With LAK + Landauer transport, we obtain for an asymmetric 35.4° Σ27 (1 -4 1)/(-11 -4 5) CSL boundary containing Al in place of Ni in CsCl-type NiAl (lowest-energy configuration found, 7.66 antisites/nm²) (remark: the same calculation in r2SCAN missed its lab check on pure metals' clean boundaries; includes any change in the boundary's own structure; may depend on the cell's size) an increase in resistance-area product over the clean boundary of 0.567 fΩ m².
Calculations on Rh(CH<sub>3</sub>NC(CH<sub>3</sub>)NCH<sub>2</sub>)(CO)<sub>2</sub>(ads) → Rh(CO)<sub>2</sub>(ads) + CH<sub>3</sub>NC(CH<sub>3</sub>)NCH<sub>2</sub>(ads) on Rh(111) with harmonic transition-state theory on r2SCAN+rVV10//rev-vdW-DF2 (remark: the same calculation in rev-vdW-DF2 missed its lab check on barriers; the slab's lower magnetic state isn't used) yield a log10(k<sub>rev</sub>/s⁻¹) at 300 °C, per site at unit coverages of 7.4.
With r2SCAN+rVV10, we obtain for an adsorbed titanium cluster of 4 atoms on clean ZrN(100) (putative global minimum, unreacted with the surface) (remark: this method missed its lab check; its magnetic state differs between methods) an energy per atom to break the cluster up completely into isolated adatoms on the surface of 0.98 eV, an energy required to detach a single atom from the cluster onto the bare surface as an isolated adatom of 1.91 eV, an E/atom above the bulk metal of 0.74 eV, a mean adsorption energy per atom relative to free atoms (positive = exothermic) of 4.14 eV and a splitting energy into 2-atom + 2-atom adsorbed clusters of 1.90 eV.
Calculations on a surface Hf atom (bonded to 6 O, and to O of the adsorbate; 1.6 Å below the adsorbate-free surface's top heavy atom) beside the adsorbed product of the step (O)2HfCl2* + H2O → (O)2HfCl(OH)* + HCl (earlier: HfCl4 binds at O-H and loses Cl as HCl, then the grafted group loses Cl as HCl to another O-H) on hydroxylated m-HfO<sub>2</sub>(-111) slab with 2.3 singly coordinated and 2.3 bridge-bonded OH groups per nm² of surface (coverage 0.76 × 10¹⁴ cm⁻²) with HSE06 ΔSCF on r2SCAN+rVV10 geometries (remark: its lab check passed, but had no case like this; its calibration, in a metal, may not carry over; the product may have lower forms; less sure for a transition metal in a compound) yield a Hf 4f7/2 core ionization energy (relative to the vacuum level of the surface with no adsorbate, calibrated using one experimental peak) of 21.64 eV.
With rev-vdW-DF2, we obtain for the overall ALD reaction MoCl<sub>4</sub>(g) + 4 Al(CH<sub>3</sub>)<sub>3</sub>(g) → Mo(s) + 4 Al(CH<sub>3</sub>)<sub>2</sub>Cl(g) + 2 C<sub>2</sub>H<sub>6</sub>(g) (remark: this method missed its lab check, putting depositions too far uphill) a ΔE<sub>el</sub> for the reaction of -5.56 eV, a reaction free energy ΔG(T = 200 °C, p<sub>i</sub> = 1 bar for each gas) of -5.63 eV, a reaction free energy ΔG(T = 300 °C, p<sub>i</sub> = 1 bar for each gas) of -5.68 eV and a reaction free energy ΔG(T = 400 °C, p<sub>i</sub> = 1 bar for each gas) of -5.73 eV.
Calculations on an ordered monolayer of the thiol C8H18S (R-SH → RS* + ½ H2, R = octyl) on clean Cu(100) single-crystal surface (molecular coverage 4.51 nm⁻², 2 per periodic cell) with rev-vdW-DF2 (remark: not checked against measurements; without the metal adatoms that real thiolates bind) yield an energy of reaction per attached molecule starting from the unfunctionalised substrate and the gas (negative if downhill) of -2.01 eV and an area-normalised energy of reaction between the uncoated substrate and the vapour (negative when exothermic) of -9.1 eV/nm².
With harmonic transition-state theory on optB88-vdW//rev-vdW-DF2, we obtain for H transfer from adsorbed acac to the Ru(10-15) surface to form adsorbed CH<sub>3</sub>C(O)CHC(CH<sub>2</sub>)O (acac: acetylacetonate) (remark: the same calculation in rev-vdW-DF2 missed its lab check on barriers) a log10 of the forward rate constant in s⁻¹ at 200 °C of 8.2, a log10 of the forward rate constant in s⁻¹ at 300 °C of 9.0, a log10 of the forward rate constant in s⁻¹ at 400 °C of 9.6 and a log10(k<sub>rev</sub>/s⁻¹) at 300 °C, per site at unit coverages of 6.0.
Calculations on an ordered monolayer of the alkyne C6H10 (Si-H* + R-C≡CH → Si-CH=CHR*, R = butyl) on H-passivated Si(100)-2×1 surface with H–Si–Si–H dimers (molecular coverage 3.38 nm⁻², 2 per periodic cell) with rev-vdW-DF2 (remark: this kind of calculation missed its lab check; such changes were mostly too negative) yield a ΔWF upon coating (vacuum-level offset, band bending not included) of -0.89 eV.
With HSE06, we obtain for polar orthorhombic (Pca21) HfO2 with Zr on 25% of the cation sites, with the dopants filling adjacent cation planes in turn, normal to the polar phase's c axis (stress-free, Hf24Zr8O64 cell, single domain, axis 1 the long one and 3 along the polarization as counted from fluorite) (remark: not checked against measurements) a piezoelectric tensor component e<sub>33</sub> of -1.32 C/m², a piezoelectric tensor component e<sub>31</sub> of -1.87 C/m², a piezoelectric tensor component e<sub>32</sub> of -1.49 C/m², a piezoelectric tensor component e<sub>15</sub> of -0.31 C/m² and a piezoelectric tensor component e<sub>24</sub> of 0.57 C/m².
Calculations on the aqueous half-reaction [Cu(C3H4N2)2(H2O)4]²⁺ + e⁻ ⇌ [Cu(C3H4N2)2]⁺ + 4 H2O (ligand, in any protonation state: pyrazole) with ωB97M-V/C-PCM//B3LYP-D4 with no outer waters and a literature proton hydration energy (remark: the same calculation in ωB97M-V/SMD missed its lab check) yield a standard reduction potential vs. SHE of 0.90 V.
Calculations on an O atom (bonded to 2 Ga and 1 Zn at 1.84 to 1.93 Å) in low-density non-crystalline InGaZnO<sub>4</sub> (mass density 5.24 g/cm³) (quenched structure 5, no defects) with r2SCAN (remark: such values missed their lab check; a learned potential made the glass) yield a C_Q (e²qQ/h) of ¹⁷O of 5.51 MHz and a quadrupolar asymmetry parameter η<sub>Q</sub> of 0.66.
Calculations on tetrakis(dimethylamido)zirconium adsorbed on a full inhibitor layer of bis(dimethylamino)dimethylsilane (bound by SiMe2(NMe2)2 → SiC4H12N* + C2H6N*; 1.3 per nm²), less one molecule per cell, on clean (110) facet of W (1.48 nm² supercell, gas pressure 10 Pa) with transition-state theory on rev-vdW-DF2//r2SCAN+rVV10 (remark: not checked against measurements; its electronic state is in doubt; with estimated vibrations) yield a log10 of the equilibrium fractional coverage by the intact molecule at 250 °C, ignoring reactions of -0.1.